Y-substituted wurtzite AlN (41.7% cation-site substitution), stress-free, one quasi-random Al28Y20N48 cell by DFT (PBEsol) (remark: the same calculation in r2SCAN+rVV10 missed its lab check) → thickness-mode electromechanical coupling coefficient kt² 19.5 %
Zn substitutional at the W site of freestanding single-layer 2H-WS₂ by hybrid DFT (HSE06) (remark: not checked against measurements) → neutral-state formation energy with hcp zinc and body-centred cubic tungsten as the reference phases 5.48 eV
reaction W((CH3)3CN)2(N(CH3)2)2* → W((CH3)3CN)2(N(CH3)2)* + N(CH3)2* on W(110) by RPBE//rev-vdW-DF2 (remark: the top lies below the separated reactants or products) → activation energy from the adsorbed reactant -0.05 eV, transition-state energy referenced to the vapour-phase reactant -0.67 eV
amorphous indium gallium zinc oxide with an atomic ratio of In:Ga:Zn = 2:2:1, Ga atom (bonded to 5 O; 3.86 Å from the defect) at interstitial H (charge +1; as a hydroxyl; nearest metals Ga at 2.5 Å, In at 2.7 Å, Ga at 2.8 Å, Zn at 2.8 Å and In at 2.9 Å) by DFT (r2SCAN) (remark: not checked against measurements; a learned potential made the glass; without the cell's charged background, about 0.2 eV higher per unit of positive charge; with the core hole its sign may differ) → initial-state contribution to the Ga 1s binding energy shift from the average over Ga atoms in the defect-free film 0.03 eV, change in the atom's initial-state Ga 1s binding energy on introducing the defect 0.17 eV
amorphous In-Ga-Zn oxide (In:Ga:Zn = 2:1:2), O atom (bonded to 2 In, 1 Ga and 1 Zn; to 2 In and 1 Zn without the defect; 2.94 Å from the defect) at an O vacancy holding one H (charge -1; as H on metal; the missing O was bonded to 3 In; nearest metals In at 2.1 Å, In at 2.1 Å, In at 2.2 Å, Ga at 3.3 Å and In at 3.3 Å) by DFT (r2SCAN) (remark: not checked against measurements; a learned potential made the glass; metals trap two of the electrons, and in HSE06 such forms are almost never as stable as charge +1; without the cell's charged background, about 0.2 eV higher per unit of positive charge; with the core hole its sign may differ) → initial-state contribution to the O 1s binding energy shift from the average over O atoms in the defect-free film -0.36 eV, change in the atom's initial-state O 1s binding energy on introducing the defect 0.22 eV
Ruddlesden–Popper (RP) compound Sr₃Sn₂O₇, stress-free, space group Cmc21, the ideal Ruddlesden-Popper cell's axes a ≤ b, single domain at 0 K and fixed strain by r2SCAN+rVV10 with PBEsol's Born charges and ε∞ (remark: not checked against measurements) → smallest principal component of the static permittivity tensor 12.5, second-largest eigenvalue of the total (electronic + ionic) dielectric tensor 14.9, max. principal static k-value 20.2
α-cristobalite SiO₂(101) surface with 4.9 single silanol groups per nm², band of the twist of CH2 bonded to C and Si (mixed with the rock of CH3 bonded to C; the higher in wavenumber of 2 such; one mode per cell) at the reacting site after the step O-H* + Si(nPr)(OMe)3 → O-Si(nPr)(OMe)2* + MeOH, 1.6 nm² cell by DFT (PBEsol) (remark: not checked against measurements; the product may have lower forms; rough, from few k-points) → IIR per cell (in-plane, x + y) 7.4 km/mol
an isolated pair of neutral Be and Ba atoms, lowest electronic state found by scalar-relativistic r2SCAN → energy gap between the two lowest electronic configurations found at 0.2 Å 0.15 eV, energy gap between the two lowest electronic configurations found at 0.25 Å 0.55 eV, energy gap between the two lowest electronic configurations found at 0.3 Å 0.28 eV, energy gap between the two lowest electronic configurations found at 0.4 Å 0.06 eV, energy gap between the two lowest electronic configurations found at 0.45 Å 0.43 eV, energy gap between the two lowest electronic configurations found at 0.5 Å 0.03 eV
N on O's site in amorphous InGaZnO4 of low density (4.75 g/cm³), at an O site originally bonded to Ga at 1.88 Å, Zn at 2.01 Å, In at 2.26 Å, In at 2.45 Å by hybrid DFT (HSE06) (remark: a learned potential made the glass; not checked against measurements, and a related check on crystals missed; one site in one model) → (-/+) transition level above the valence band 1.79 eV
Sn-doped polar orthorhombic HfO₂ (Pca2₁) with Sn on 6.25% of cation sites, (111) film at +2% biaxial strain, one quasi-random Hf30Sn2O64 cell by DFT-LDA (remark: not checked against measurements) → calculated band gap (counting any defect levels) 3.75 eV
ordered Hf₀.₅Zr₀.₅O₂ [Pc], F_O–V_Zr, polar orthorhombic phase, Hf and Zr in alternate (001) planes, charge -3, on the O site with 2 Zr at 2.04 to 2.16 Å and 1 Hf at 2.13 Å, atom: O with 2 Hf at 2.06 to 2.08 Å and 1 Zr at 2.12 Å, 2.3 Å from the defect by PBEsol ΔSCF on r2SCAN geometries (remark: such values missed their lab check) → ΔEB(O 1s) relative to the same site in the perfect lattice -1.19 eV, ΔEB(O 1s) relative to the perfect-crystal O site average -0.96 eV
bare W(110) versus amorphous Si3N4 with 4.3 NH2 and 4.3 NH per nm², initial uptake of HfCl4 after the inhibitor C6H6 (100 Pa; a layer with a one-molecule gap in each cell wherever it stays), precursor at 10 Pa by transition-state theory on optB88-vdW//r2SCAN+rVV10 (no better than guessing on published processes) (remark: r2SCAN+rVV10 missed its lab check on sticking probabilities; first steps on ideal surfaces, not a film's selectivity; one patch of a glass that a learned potential made; the slab has a lower form; this approach missed its lab check on selectivity; uptake on Si3N4 may be too high; uptake on W(110) may be too high) → decadic logarithm of the uptake rate ratio r(W(110))/r(Si₃N₄) at 150 °C 0.0, decadic logarithm of the uptake rate ratio r(W(110))/r(Si₃N₄) at 250 °C 0.0, decadic logarithm of the uptake rate ratio r(W(110))/r(Si₃N₄) at 350 °C 0.0